a-InGaZnO4 at a low density of 5.53 g/cm³, O atom (bonded to 2 Ga and 1 Zn at 1.86 to 1.96 Å), quenched sample no. 4, free of defects / r2SCAN with semicore states (remark: such values missed their lab check; a learned potential made the glass) / quadrupole coupling C_Q of ¹⁷O: 5.59 MHz